DFT results

Within HSE06 on r²SCAN geometries, the 4H polytype of SiC (P6₃mc) with bismuth substituted for 2.08% of its silicon atoms (1.0×10²¹ dopants per cm³) (periodic supercell, dopant charge state q = 0, k site next to 4 C, undoped r2SCAN cell parameters, site point group 3m, SOC not included) (remark: not checked against measurements; another form is close in energy, and other methods may prefer it) is found to have a fraction of the conduction band edge state on bismuth of 5.9 % and a CBM spin splitting (minority − majority) of 0.036 eV.